HSE predicts that PbZn₂CdSSe₃ (Pmm2) has a density of 5.475 g cm⁻³, a ⟨dNN⟩ of 2.524 angstrom, a lattice constant a of 4.164 angstrom, a b-axis lattice constant of 8.555 angstrom, a c-axis lattice parameter of 6.124 angstrom and a mean bond length at the Cd site for 4-fold coordination of 2.614 angstrom. r²SCAN predicts that the Pd-Au-Cu-Sn compound PdAuCu₂Sn₂ (Imma) has a density of 10.59 g cm⁻³, a ⟨dNN⟩ of 2.687 angstrom, a lattice constant a of 5.664 angstrom, a b-axis lattice constant of 5.669 angstrom, a c-axis lattice parameter of 13.04 angstrom and a mean bond length at the Pd site for 9-fold coordination of 2.751 angstrom. r²SCAN predicts that the Co-Cu-Al compound CoCuAl₁₂ (Cmmm) has a density of 3.571 g cm⁻³, a ⟨dNN⟩ of 2.668 angstrom, a lattice constant a of 3.951 angstrom, a b-axis lattice constant of 26.68 angstrom, a c-axis lattice parameter of 3.936 angstrom and a mean bond length at the Cu site for 12-fold coordination of 2.603 angstrom. GGA-PBEsol gives the Mn-Co-Ni-Al compound Mn₄CoNiAl₂ (P-4m2) (remark: doubtful) a density of 7.128 g cm⁻³, a ⟨dNN⟩ of 2.450 angstrom, a mean bond length at the Co site for 8-fold coordination of 2.449 angstrom and a mean bond length at the Ni site for 8-fold coordination of 2.462 angstrom. r2SCAN+rVV10 gives Ge2BiSb3Te8 (Pm) a density of 6.543 g cm⁻³, a ⟨dNN⟩ of 2.966 angstrom, a lattice constant a of 7.423 angstrom, a b-axis lattice constant of 4.279 angstrom, a c-axis lattice parameter of 14.12 angstrom and a cell angle beta (conventional cell) of 99.98 deg. GGA-PBEsol predicts that Li9Si2Ge (Immm) has a density of 1.813 g cm⁻³, a ⟨dNN⟩ of 2.655 angstrom, a lattice constant a of 4.351 angstrom, a b-axis lattice constant of 6.173 angstrom, a c-axis lattice parameter of 13.05 angstrom and a mean bond length at the Si site for 8-fold coordination of 2.662 angstrom. r²SCAN gives W₃SiO₈ (Immm) a density of 9.593 g cm⁻³, a ⟨dNN⟩ of 1.857 angstrom, a lattice constant a of 5.839 angstrom, a b-axis lattice constant of 6.310 angstrom, a c-axis lattice parameter of 6.649 angstrom and a mean bond length at the Si site for 6-fold coordination of 1.764 angstrom. HSE06+D3 gives Lu₆TeO₁₂ (R-3) a density of 9.277 g cm⁻³, a ⟨dNN⟩ of 2.068 angstrom, a lattice constant a of 9.631 angstrom, a c-axis lattice parameter of 9.153 angstrom and a mean bond length at the Lu site for 3-fold coordination of 2.188 angstrom. r²SCAN predicts that nickel palladium germanide (NiPdGe₂) (Pmn2₁) has a density of 8.707 g cm⁻³, a ⟨dNN⟩ of 2.412 angstrom, a mean bond length at the Ni site for 10-fold coordination of 2.652 angstrom and a mean bond length at the Pd site for 10-fold coordination of 2.665 angstrom. r²SCAN gives HfZr3Co4Ni4In4 (P-43m) a density of 9.221 g cm⁻³, a ⟨dNN⟩ of 2.715 angstrom, a lattice constant a of 6.290 angstrom, a mean bond length at the Hf site for 8-fold coordination of 2.707 angstrom and a mean bond length at the Zr site for 8-fold coordination of 2.729 angstrom. GGA-PBEsol gives MgLa₂FeSe₅S (P1) a density of 5.878 g cm⁻³, a ⟨dNN⟩ of 2.477 angstrom, a lattice constant a of 6.216 angstrom, a b-axis lattice constant of 6.507 angstrom, a c-axis lattice parameter of 6.707 angstrom and a mean bond length at the S site for 2-fold coordination of 2.372 angstrom. GGA-PBEsol gives La₂SeSO₂ (Cmc2₁) a density of 5.962 g cm⁻³, a ⟨dNN⟩ of 2.327 angstrom, a lattice constant a of 13.32 angstrom, a b-axis lattice constant of 5.936 angstrom, a c-axis lattice parameter of 5.927 angstrom and a mean nearest-neighbour (NN) separation for sulfur of 2.263 angstrom. rev-vdW-DF2 predicts that ordered W₀.₅Mo₀.₅VSe₄ (Cm) has a density of 7.015 g cm⁻³, a ⟨dNN⟩ of 2.493 angstrom, a lattice constant a of 12.78 angstrom, a b-axis lattice constant of 3.311 angstrom, a c-axis lattice parameter of 11.47 angstrom and a cell angle beta (conventional cell) of 98.75 deg. r²SCAN gives the Hf-Ru-Zn compound HfRu₆Zn (P-6m2) a density of 12.27 g cm⁻³, a ⟨dNN⟩ of 2.666 angstrom, a lattice constant a of 5.545 angstrom, a c-axis lattice parameter of 4.320 angstrom and a mean bond length at the Ru site for 12-fold coordination of 2.732 angstrom. GGA-PBEsol gives ThTlAuS3 (Cmcm) a density of 8.221 g cm⁻³, a ⟨dNN⟩ of 2.647 angstrom, a lattice constant a of 4.114 angstrom, a b-axis lattice constant of 13.64 angstrom, a c-axis lattice parameter of 10.50 angstrom and a mean bond length at the S site for 3-fold coordination of 2.672 angstrom. HSE predicts that Cd₂Zn₄S₂TeSe₃ (C2) has a density of 5.702 g cm⁻³, a ⟨dNN⟩ of 2.511 angstrom, a lattice constant a of 8.066 angstrom, a b-axis lattice constant of 18.83 angstrom, a c-axis lattice parameter of 4.031 angstrom and a cell angle beta (conventional cell) of 119.5 deg. GGA-PBEsol gives lithium thiophosphate (I-42m) a density of 1.953 g cm⁻³, a ⟨dNN⟩ of 2.193 angstrom, a lattice constant a of 5.545 angstrom, a c-axis lattice parameter of 9.958 angstrom and a mean nearest-neighbour (NN) separation for sulfur of 2.052 angstrom. HSE gives Ga₇N₃SbAs₃ (R3) a density of 5.896 g cm⁻³, a ⟨dNN⟩ of 2.151 angstrom, a lattice constant a of 9.712 angstrom, a c-axis lattice parameter of 9.067 angstrom, a mean bond length at the As site for 4-fold coordination of 2.443 angstrom and a mean bond length at the Sb site for 4-fold coordination of 2.561 angstrom. r²SCAN gives the Nb-Co-Ag compound Nb₄Co₂Ag (Cmmm) a density of 9.173 g cm⁻³, a ⟨dNN⟩ of 2.578 angstrom, a lattice constant a of 5.036 angstrom, a b-axis lattice constant of 8.643 angstrom, a c-axis lattice parameter of 4.969 angstrom and a mean bond length at the Co site for 12-fold coordination of 2.726 angstrom. r²SCAN predicts that Sr4InAu3N4 (I4mm) has a density of 8.020 g cm⁻³, a ⟨dNN⟩ of 2.242 angstrom, a lattice constant a of 5.319 angstrom, a c-axis lattice parameter of 16.28 angstrom, a mean nearest-neighbour (NN) separation for indium of 2.070 angstrom and a mean nearest-neighbour (NN) separation for gold of 2.072 angstrom. r²SCAN gives ordered Sr₀.₂₅Ca₀.₇₅PdP (Pmm2) a density of 5.133 g cm⁻³, a ⟨dNN⟩ of 2.609 angstrom, a lattice constant a of 4.227 angstrom, a b-axis lattice constant of 8.175 angstrom, a c-axis lattice parameter of 7.090 angstrom and a mean bond length at the Ca site for 10-fold coordination of 3.160 angstrom. r²SCAN gives Al3N2As (Cmc21) a density of 3.796 g cm⁻³, a ⟨dNN⟩ of 1.998 angstrom, a lattice constant a of 10.31 angstrom, a b-axis lattice constant of 5.813 angstrom, a c-axis lattice parameter of 5.369 angstrom and a mean bond length at the As site for 4-fold coordination of 2.432 angstrom. r²SCAN predicts that vanadium nitride (V₃N₅) (Cmcm) has a density of 4.411 g cm⁻³, a ⟨dNN⟩ of 1.841 angstrom, a lattice constant a of 3.685 angstrom, a b-axis lattice constant of 9.516 angstrom, a c-axis lattice parameter of 9.572 angstrom and a mean bond length at the V site for 6-fold coordination of 1.964 angstrom. r²SCAN predicts that Cu3AuAg6 (C2) has a density of 10.94 g cm⁻³, a ⟨dNN⟩ of 2.744 angstrom, a lattice constant a of 4.851 angstrom, a b-axis lattice constant of 14.12 angstrom, a c-axis lattice parameter of 4.848 angstrom and a cell angle beta (conventional cell) of 108.9 deg.